| Compound | Symmetry | Functional | Bulk modulus [GPa] |
|---|---|---|---|
| TiP-type ZrAs | P6<sub>3</sub>/mmc | r²SCAN | 126 |